Simulation summary

Task: estimate the GGA-PBEsol result for CsKMoOF5 [Imm2, no. 44] (remark: doubtful: the cell and its end members may not have kept one structure).
Answer: alloy formation enthalpy from the I4mm parent compounds Cs2MoOF5 and K2MoOF5 8.015 meV atom⁻¹